Calculated properties

Mo4P3As5 (Cm, #8), Ge(As) defect (site 3 of 5), 1 in 15; r2SCAN; lattice parameter a 8.871 Å; b 3.262 Å; lattice parameter c 13.39 Å; average bond length at the dopant site (6 nearest neighbors) 2.579 Å; lattice volume change on a per-atom basis -0.086 %
HfSiO4(1 1 0) (I41/amd, #141), 9.3 Å film; LDA; theoretical band-gap energy 4.37 eV; vs measured: bulk HfSiO4 (amorphous): band gap 6.0 eV
Cu2NiLa(0 0 1) (P-1, #2), 12.0 Å film; MACE-MPA-0 (machine-learned potential); specific surface energy 0.79 J/m2
AlInTe3 (Cc, #9); r2SCAN+D3(BJ)-ATM; theoretical band-gap energy 1.23 eV
W3Ti5C4 (R3m, #160), vanadium-for-W substitution (site 3 of 3), 1 in 12; SOGGA (remark: doubtful: it includes the strain energy of another functional's geometry); energy of substitution -0.42 eV
AgCd2AlTe4 (I-42m); PBEsol; second-order elastic constant C33 57.02 GPa; second-order elastic constant C44 21.40 GPa; highest zone-center phonon frequency of the computed cell 297.6 cm⁻¹; Voigt-Reuss-Hill Poisson ratio ν_VRH 0.346; speed of sound (longitudinal, polycrystalline) 3.424 km/s; polycrystalline transverse sound velocity 1.661 km/s
Fe9Nb2La (C2/m, #12), Hf(Nb) defect, 1 in 6; BEEF-vdW; electronic density of states near the Fermi level (within about 0.4 eV) 1.082 states/eV per atom; spin polarization near EF -18.11 %; total magnetization of the cell 43.81 Bohr magnetons; highest spin magnetic moment among all atomic sites 2.221 Bohr magnetons
PtZr2Mg (P4mm, #99); r2SCAN; electronic density of states near the Fermi level (within about 0.4 eV) 0.515 states/eV per atom
In2CuPSe2(1 0 0) (I-4m2, #119), 4.1 Å film; HSE06; theoretical smallest direct gap 1.425 eV
Ga2CuIr2FeHf2 (P-4m2, #115), Zr(Hf) defect, 25% Zr; PBEsol (remark: doubtful: the k-mesh, or the interpolation on it, may be too coarse); lattice parameter a 4.385 Å; lattice parameter c 6.149 Å
rhombohedral KTlCl2 (potassium thallium chloride) (No. 160), rubidium atom occupying a potassium lattice site, 1 in 7; LC-ωPBE; theoretical largest gap near EF 9.571 eV; theoretical energy gap between occupied and unoccupied states 9.571 eV
Fe4TaHf5 (P4/mmm, #123); PBEsol (remark: without LO-TO splitting); highest-frequency Γ mode without LO–TO splitting 244 cm⁻¹
Cd2HgS3 (Cmc21), (100) surface, 6.2 Å film; PBEsol; electron affinity (EA) 4.25 eV
Al7NiTi4(0 0 1) (Immm, #71), 18.0 Å film; r2SCAN-L; work function Φ 4.20 eV
Fr2CdTe2 (Ibam), Sb substituting for Te, 1 in 12; HSE06; theoretical largest gap near EF 1.109 eV; theoretical energy gap between occupied and unoccupied states 1.109 eV; total magnetization of the cell 1 Bohr magnetons; highest spin magnetic moment among all atomic sites 0.436 Bohr magnetons
Al2Pt7Ca3 (C2/m, #12), v(Ca) (q = 0) defect (16-fold site), 36-atom cell; HSE06 (remark: doubtful: a label or description may not fit the structure that was computed); electronic density of states near the Fermi level (within about 0.4 eV) 0.331 states/eV per atom
LaIrSbO (P4/nmm); r2SCAN-L; electronic density of states near the Fermi level (within about 0.2 eV) 0.331 states/eV per atom
Zn4Ni2Y(0 0 1) (P42/mnm, #136), 6.0 Å film; r2SCAN; mean nearest-neighbour distance 2.486 Å; vertical distance between the film's topmost and bottommost nuclei 3.991 Å; smallest interatomic separation 2.427 Å
LiNbOsSn (F-43m), (110) surface, 6.7 Å film; PBEsol; theoretical band-gap energy 0.00 eV
Y4N3 (Pm-3m, #221), O(N) defect, 1 in 24; r2SCAN+D3(BJ)-ATM (remark: doubtful); energy of substitution -2.64 eV
AuPt2Sc3 (P4/mmm, #123), Cu(Pt) defect, 1 in 8; PBEsol; energy of substitution 1.68 eV
SnGeO2 (P4/nmm, #129), Ge(i) (q = 0) defect, 32-atom cell; LDA; theoretical energy gap between occupied and unoccupied states 0.000 eV
Cd5S3SeTe (Imm2); MACE-MPA-0+D3(BJ) (machine-learned potential); lowest ω_opt(Γ) (< 0 if imaginary) 24.87 cm⁻¹
Li2S(11-20) (P63/mmc, #194), 3.9 Å film; LDA; electron affinity (EA) 1.96 eV
Ta2Mo5 (R-3m), (0001) surface, 6.4 Å film; r2SCAN+SOC (remark: doubtful: it includes the strain energy of another functional's geometry); specific surface energy 3.22 J/m2
In2BaS2Se2 (Cccm, #66), Ba(In) (q = 0) defect, 28-atom cell; PBEsol; theoretical largest gap near EF 1.809 eV; theoretical energy gap between occupied and unoccupied states 0.000 eV
TiTa2NbC4 (I-4m2); rev-vdW-DF2; electronic density of states near the Fermi level (within about 0.2 eV) 0.325 states/eV per atom
PdSbF6 (Fm-3m), (001) surface, 12.5 Å film; HISS; electronic density of states near the Fermi level (within about 0.2 eV) 0.368 states/eV per atom
AlRu4Ta2Ti (R-3m, #166); PET-MAD-S 1.6 (machine-learned potential) (remark: without LO-TO splitting); highest-frequency Γ mode without LO–TO splitting 272 cm⁻¹
AgAu (Pmma, #51); PBEsol+D3(BJ); electronic density of states near the Fermi level (within about 0.2 eV) 0.281 states/eV per atom; avg. Fermi velocity vF 11.73 10⁵ m/s
NbV2C (Cmcm), (010) surface, 8.8 Å film; HSE06; theoretical band-gap energy 0.00 eV
AlCr(1 1 0) (P4/nmm, #129), 12.6 Å film; r2SCAN; electronic density of states near the Fermi level (within about 0.2 eV) 0.568 states/eV per atom